{"compound": "2H-WTe2", "space_group": "P63/mmc", "system": "electrons", "method": "HSE06+SOC", "S at carrier concentration 1e+18 cm⁻³ and T = 300 K [μV K⁻¹]": -562, "S at carrier concentration 1e+19 cm⁻³ and T = 300 K [μV K⁻¹]": -366, "S at carrier concentration 1e+20 cm⁻³ and T = 300 K [μV K⁻¹]": -189, "S at carrier concentration 1e+21 cm⁻³ and T = 300 K [μV K⁻¹]": -64}
{"compound": "AgAlSeS", "space_group": "I212121, orthorhombic", "system": "holes", "method": "HSE06+SOC", "S at carrier concentration 1e+18 cm⁻³ and T = 300 K [μV K⁻¹]": 623, "S at carrier concentration 1e+19 cm⁻³ and T = 300 K [μV K⁻¹]": 428, "S at carrier concentration 1e+20 cm⁻³ and T = 300 K [μV K⁻¹]": 255, "S at carrier concentration 1e+21 cm⁻³ and T = 300 K [μV K⁻¹]": 132}
{"compound": "RbSc5Te8", "space_group": "C2/m, monoclinic", "system": "negative charge carriers (e⁻)", "method": "r²SCAN+SOC", "remark": "The undoped crystal's own electrons and holes change the coefficient by 10 μV/K or more up to 10¹⁹ per cm³ at 600 K and up to 10²⁰ at 900 K, and the second set's often at heavier doping and lower temperature too. Those values, of which some even have their sign reversed, hang on the gap, and on giving electrons and holes the same relaxation time. r2SCAN usually makes a gap too narrow. HSE06 gives these bands a gap of 0.71 eV", "S at carrier concentration 1e+18 cm⁻³ and T = 300 K [μV K⁻¹]": -568, "S at carrier concentration 1e+19 cm⁻³ and T = 300 K [μV K⁻¹]": -371, "S at carrier concentration 1e+20 cm⁻³ and T = 300 K [μV K⁻¹]": -184, "S at carrier concentration 1e+21 cm⁻³ and T = 300 K [μV K⁻¹]": -48}
{"compound": "NaSb", "space_group": "P21/c, monoclinic", "system": "negative charge carriers (e⁻)", "method": "r²SCAN+SOC", "remark": "The undoped crystal's own electrons and holes change the coefficient by 10 μV/K or more up to 10¹⁸ per cm³ at 600 K and up to 10¹⁹ at 900 K, and the second set's often at heavier doping and lower temperature too. Those values hang on the gap, and on giving electrons and holes the same relaxation time. r2SCAN usually makes a gap too narrow. HSE06 gives these bands a gap of 0.89 eV", "S at carrier concentration 1e+18 cm⁻³ and T = 300 K [μV K⁻¹]": -422, "S at carrier concentration 1e+19 cm⁻³ and T = 300 K [μV K⁻¹]": -233, "S at carrier concentration 1e+20 cm⁻³ and T = 300 K [μV K⁻¹]": -96, "S at carrier concentration 1e+21 cm⁻³ and T = 300 K [μV K⁻¹]": -37}
{"compound": "Sc2GeS4", "space_group": "Pnma, orthorhombic", "system": "negative charge carriers (e⁻)", "method": "HSE06+SOC", "S at carrier concentration 1e+18 cm⁻³ and T = 300 K [μV K⁻¹]": -534, "S at carrier concentration 1e+19 cm⁻³ and T = 300 K [μV K⁻¹]": -339, "S at carrier concentration 1e+20 cm⁻³ and T = 300 K [μV K⁻¹]": -167, "S at carrier concentration 1e+21 cm⁻³ and T = 300 K [μV K⁻¹]": -53}
{"compound": "Tm2O2S", "space_group": "P-3m1, trigonal", "system": "holes", "method": "r²SCAN+SOC", "S at carrier concentration 1e+18 cm⁻³ and T = 300 K [μV K⁻¹]": 563, "S at carrier concentration 1e+19 cm⁻³ and T = 300 K [μV K⁻¹]": 368, "S at carrier concentration 1e+20 cm⁻³ and T = 300 K [μV K⁻¹]": 189, "S at carrier concentration 1e+21 cm⁻³ and T = 300 K [μV K⁻¹]": 65}
{"compound": "BaAgF5", "space_group": "P-1, triclinic", "system": "negative charge carriers (e⁻)", "method": "HSE06+SOC", "remark": "The electrons are so heavy that they may hop rather than move in bands, which the calculation assumes", "S at carrier concentration 1e+18 cm⁻³ and T = 300 K [μV K⁻¹]": -784, "S at carrier concentration 1e+19 cm⁻³ and T = 300 K [μV K⁻¹]": -586, "S at carrier concentration 1e+20 cm⁻³ and T = 300 K [μV K⁻¹]": -387, "S at carrier concentration 1e+21 cm⁻³ and T = 300 K [μV K⁻¹]": -187}
{"compound": "Ba3In2(PO4)4", "space_group": "P21/c, monoclinic", "system": "holes", "method": "HSE06+SOC", "remark": "The holes are so heavy that they may hop rather than move in bands, which the calculation assumes", "S at carrier concentration 1e+18 cm⁻³ and T = 300 K [μV K⁻¹]": 724, "S at carrier concentration 1e+19 cm⁻³ and T = 300 K [μV K⁻¹]": 525, "S at carrier concentration 1e+20 cm⁻³ and T = 300 K [μV K⁻¹]": 327, "S at carrier concentration 1e+21 cm⁻³ and T = 300 K [μV K⁻¹]": 132}
{"compound": "Sr3Ga2O6", "space_group": "I4/mmm, tetragonal", "system": "holes", "method": "HSE06+SOC", "S at carrier concentration 1e+18 cm⁻³ and T = 300 K [μV K⁻¹]": 555, "S at carrier concentration 1e+19 cm⁻³ and T = 300 K [μV K⁻¹]": 357, "S at carrier concentration 1e+20 cm⁻³ and T = 300 K [μV K⁻¹]": 166, "S at carrier concentration 1e+21 cm⁻³ and T = 300 K [μV K⁻¹]": 65}
{"compound": "Ca3B2S6", "space_group": "C2/c, monoclinic", "system": "negative charge carriers (e⁻)", "method": "r²SCAN+SOC", "S at carrier concentration 1e+18 cm⁻³ and T = 300 K [μV K⁻¹]": -635, "S at carrier concentration 1e+19 cm⁻³ and T = 300 K [μV K⁻¹]": -437, "S at carrier concentration 1e+20 cm⁻³ and T = 300 K [μV K⁻¹]": -244, "S at carrier concentration 1e+21 cm⁻³ and T = 300 K [μV K⁻¹]": -87}
{"compound": "SrSnSiO5", "space_group": "C2/c, monoclinic", "system": "holes", "method": "HSE06+SOC", "S at carrier concentration 1e+18 cm⁻³ and T = 300 K [μV K⁻¹]": 689, "S at carrier concentration 1e+19 cm⁻³ and T = 300 K [μV K⁻¹]": 491, "S at carrier concentration 1e+20 cm⁻³ and T = 300 K [μV K⁻¹]": 293, "S at carrier concentration 1e+21 cm⁻³ and T = 300 K [μV K⁻¹]": 100}
{"compound": "ZrO2", "space_group": "P42/nmc", "system": "electrons", "method": "HSE06+SOC", "S at carrier concentration 1e+18 cm⁻³ and T = 300 K [μV K⁻¹]": -484, "S at carrier concentration 1e+19 cm⁻³ and T = 300 K [μV K⁻¹]": -289, "S at carrier concentration 1e+20 cm⁻³ and T = 300 K [μV K⁻¹]": -117, "S at carrier concentration 1e+21 cm⁻³ and T = 300 K [μV K⁻¹]": -36}
{"compound": "CsCu2ICl2", "space_group": "P21/m", "system": "electrons", "method": "r²SCAN+SOC", "S at carrier concentration 1e+18 cm⁻³ and T = 300 K [μV K⁻¹]": -384, "S at carrier concentration 1e+19 cm⁻³ and T = 300 K [μV K⁻¹]": -195, "S at carrier concentration 1e+20 cm⁻³ and T = 300 K [μV K⁻¹]": -60}
{"compound": "KC6O3NH2Cl2", "space_group": "P-1, triclinic", "system": "holes", "method": "HSE06+SOC", "S at carrier concentration 1e+18 cm⁻³ and T = 300 K [μV K⁻¹]": 632, "S at carrier concentration 1e+19 cm⁻³ and T = 300 K [μV K⁻¹]": 433, "S at carrier concentration 1e+20 cm⁻³ and T = 300 K [μV K⁻¹]": 235, "S at carrier concentration 1e+21 cm⁻³ and T = 300 K [μV K⁻¹]": 57}
{"compound": "Zn2NF", "space_group": "Pna21, orthorhombic", "system": "holes", "method": "r²SCAN+SOC", "S at carrier concentration 1e+18 cm⁻³ and T = 300 K [μV K⁻¹]": 726, "S at carrier concentration 1e+19 cm⁻³ and T = 300 K [μV K⁻¹]": 527, "S at carrier concentration 1e+20 cm⁻³ and T = 300 K [μV K⁻¹]": 329, "S at carrier concentration 1e+21 cm⁻³ and T = 300 K [μV K⁻¹]": 137}
{"compound": "CsGaHP3O10", "space_group": "C2, monoclinic", "system": "negative charge carriers (e⁻)", "method": "r²SCAN+SOC", "S at carrier concentration 1e+18 cm⁻³ and T = 300 K [μV K⁻¹]": -403, "S at carrier concentration 1e+19 cm⁻³ and T = 300 K [μV K⁻¹]": -212, "S at carrier concentration 1e+20 cm⁻³ and T = 300 K [μV K⁻¹]": -68}
{"compound": "γ-TeO2", "space_group": "P212121, orthorhombic", "system": "negative charge carriers (e⁻)", "method": "HSE06+SOC", "S at carrier concentration 1e+18 cm⁻³ and T = 300 K [μV K⁻¹]": -515, "S at carrier concentration 1e+19 cm⁻³ and T = 300 K [μV K⁻¹]": -320, "S at carrier concentration 1e+20 cm⁻³ and T = 300 K [μV K⁻¹]": -145, "S at carrier concentration 1e+21 cm⁻³ and T = 300 K [μV K⁻¹]": -48}
{"compound": "Tl2CO3", "space_group": "C2/m, monoclinic", "system": "negative charge carriers (e⁻)", "method": "r²SCAN+SOC", "S at carrier concentration 1e+18 cm⁻³ and T = 300 K [μV K⁻¹]": -499, "S at carrier concentration 1e+19 cm⁻³ and T = 300 K [μV K⁻¹]": -303, "S at carrier concentration 1e+20 cm⁻³ and T = 300 K [μV K⁻¹]": -128, "S at carrier concentration 1e+21 cm⁻³ and T = 300 K [μV K⁻¹]": -49}
{"compound": "BaSi2O5", "space_group": "Pnma", "system": "holes", "method": "r²SCAN+SOC", "S at carrier concentration 1e+18 cm⁻³ and T = 300 K [μV K⁻¹]": 759, "S at carrier concentration 1e+19 cm⁻³ and T = 300 K [μV K⁻¹]": 561, "S at carrier concentration 1e+20 cm⁻³ and T = 300 K [μV K⁻¹]": 364, "S at carrier concentration 1e+21 cm⁻³ and T = 300 K [μV K⁻¹]": 180}
{"compound": "Sr3Ga4O9", "space_group": "P-1, triclinic", "system": "holes", "method": "r²SCAN+SOC", "remark": "The holes are so heavy that they may hop rather than move in bands, which the calculation assumes", "S at carrier concentration 1e+18 cm⁻³ and T = 300 K [μV K⁻¹]": 725, "S at carrier concentration 1e+19 cm⁻³ and T = 300 K [μV K⁻¹]": 526, "S at carrier concentration 1e+20 cm⁻³ and T = 300 K [μV K⁻¹]": 327, "S at carrier concentration 1e+21 cm⁻³ and T = 300 K [μV K⁻¹]": 120}
{"compound": "Bi2O2S", "space_group": "I4/mmm", "system": "electrons", "method": "r²SCAN+SOC", "remark": "The undoped crystal's own electrons and holes change the coefficient by 10 μV/K or more up to 10¹⁸ per cm³ at 900 K, and the second set's often at heavier doping and lower temperature too. Those values hang on the gap, and on giving electrons and holes the same relaxation time. r2SCAN usually makes a gap too narrow. HSE06 gives these bands a gap of 1.27 eV", "S at carrier concentration 1e+18 cm⁻³ and T = 300 K [μV K⁻¹]": -311, "S at carrier concentration 1e+19 cm⁻³ and T = 300 K [μV K⁻¹]": -134, "S at carrier concentration 1e+20 cm⁻³ and T = 300 K [μV K⁻¹]": -41}
{"compound": "Ti3Sn7O20", "space_group": "Cmmm, orthorhombic", "system": "holes", "method": "r²SCAN+SOC", "S at carrier concentration 1e+18 cm⁻³ and T = 300 K [μV K⁻¹]": 547, "S at carrier concentration 1e+19 cm⁻³ and T = 300 K [μV K⁻¹]": 350, "S at carrier concentration 1e+20 cm⁻³ and T = 300 K [μV K⁻¹]": 165, "S at carrier concentration 1e+21 cm⁻³ and T = 300 K [μV K⁻¹]": 53}
{"compound": "PtSiS", "space_group": "Pca21, orthorhombic", "system": "negative charge carriers (e⁻)", "method": "r²SCAN+SOC", "S at carrier concentration 1e+18 cm⁻³ and T = 300 K [μV K⁻¹]": -418, "S at carrier concentration 1e+19 cm⁻³ and T = 300 K [μV K⁻¹]": -234, "S at carrier concentration 1e+20 cm⁻³ and T = 300 K [μV K⁻¹]": -100, "S at carrier concentration 1e+21 cm⁻³ and T = 300 K [μV K⁻¹]": -37}
{"compound": "indium beta-alumina (InAl11O17)", "system": "negative charge carriers (e⁻)", "method": "r²SCAN+SOC", "S at carrier concentration 1e+18 cm⁻³ and T = 300 K [μV K⁻¹]": -658, "S at carrier concentration 1e+19 cm⁻³ and T = 300 K [μV K⁻¹]": -460, "S at carrier concentration 1e+20 cm⁻³ and T = 300 K [μV K⁻¹]": -262, "S at carrier concentration 1e+21 cm⁻³ and T = 300 K [μV K⁻¹]": -72}
{"compound": "Al(OH)2Br·2H2O", "space_group": "C2/c, monoclinic", "system": "negative charge carriers (e⁻)", "method": "r²SCAN+SOC", "S at carrier concentration 1e+18 cm⁻³ and T = 300 K [μV K⁻¹]": -388, "S at carrier concentration 1e+19 cm⁻³ and T = 300 K [μV K⁻¹]": -199, "S at carrier concentration 1e+20 cm⁻³ and T = 300 K [μV K⁻¹]": -61}
{"compound": "BaSeO3", "space_group": "P21/m", "system": "holes", "method": "HSE06+SOC", "S at carrier concentration 1e+18 cm⁻³ and T = 300 K [μV K⁻¹]": 651, "S at carrier concentration 1e+19 cm⁻³ and T = 300 K [μV K⁻¹]": 453, "S at carrier concentration 1e+20 cm⁻³ and T = 300 K [μV K⁻¹]": 258, "S at carrier concentration 1e+21 cm⁻³ and T = 300 K [μV K⁻¹]": 89}
{"compound": "ScGaO3", "space_group": "P63/mmc", "system": "electrons", "method": "HSE06+SOC", "S at carrier concentration 1e+18 cm⁻³ and T = 300 K [μV K⁻¹]": -370, "S at carrier concentration 1e+19 cm⁻³ and T = 300 K [μV K⁻¹]": -182, "S at carrier concentration 1e+20 cm⁻³ and T = 300 K [μV K⁻¹]": -57}
{"compound": "BaSr3Ti4O12", "space_group": "P4/mmm, tetragonal", "system": "holes", "method": "HSE06+SOC", "S at carrier concentration 1e+18 cm⁻³ and T = 300 K [μV K⁻¹]": 709, "S at carrier concentration 1e+19 cm⁻³ and T = 300 K [μV K⁻¹]": 511, "S at carrier concentration 1e+20 cm⁻³ and T = 300 K [μV K⁻¹]": 317, "S at carrier concentration 1e+21 cm⁻³ and T = 300 K [μV K⁻¹]": 140}
{"compound": "diaspore (AlO(OH))", "space_group": "Pnma", "system": "holes", "method": "r²SCAN+SOC", "S at carrier concentration 1e+18 cm⁻³ and T = 300 K [μV K⁻¹]": 645, "S at carrier concentration 1e+19 cm⁻³ and T = 300 K [μV K⁻¹]": 447, "S at carrier concentration 1e+20 cm⁻³ and T = 300 K [μV K⁻¹]": 253, "S at carrier concentration 1e+21 cm⁻³ and T = 300 K [μV K⁻¹]": 94}
{"compound": "Ca2VN3", "space_group": "C2/c", "system": "holes", "method": "r²SCAN+SOC", "S at carrier concentration 1e+18 cm⁻³ and T = 300 K [μV K⁻¹]": 626, "S at carrier concentration 1e+19 cm⁻³ and T = 300 K [μV K⁻¹]": 429, "S at carrier concentration 1e+20 cm⁻³ and T = 300 K [μV K⁻¹]": 244, "S at carrier concentration 1e+21 cm⁻³ and T = 300 K [μV K⁻¹]": 96}
{"compound": "Li5Pt2H9", "space_group": "I4/mcm, tetragonal", "system": "holes", "method": "HSE06+SOC", "S at carrier concentration 1e+18 cm⁻³ and T = 300 K [μV K⁻¹]": 568, "S at carrier concentration 1e+19 cm⁻³ and T = 300 K [μV K⁻¹]": 370, "S at carrier concentration 1e+20 cm⁻³ and T = 300 K [μV K⁻¹]": 174, "S at carrier concentration 1e+21 cm⁻³ and T = 300 K [μV K⁻¹]": 34}
{"compound": "Ba2SrSnO", "space_group": "Imma", "system": "electrons", "method": "r²SCAN+SOC", "remark": "The undoped crystal's own electrons and holes change the coefficient by 10 μV/K or more up to 10¹⁹ per cm³ at 300 K, up to 10²⁰ at 600 K and up to 10²⁰ at 900 K, and the second set's often at heavier doping and lower temperature too. Those values, of which some even have their sign reversed, hang on the overlap, and on giving electrons and holes the same relaxation time. r2SCAN can close a real gap. HSE06 gives these bands no gap", "S at carrier concentration 1e+18 cm⁻³ and T = 300 K [μV K⁻¹]": -29, "S at carrier concentration 1e+19 cm⁻³ and T = 300 K [μV K⁻¹]": -88, "S at carrier concentration 1e+20 cm⁻³ and T = 300 K [μV K⁻¹]": -60, "S at carrier concentration 1e+21 cm⁻³ and T = 300 K [μV K⁻¹]": -36}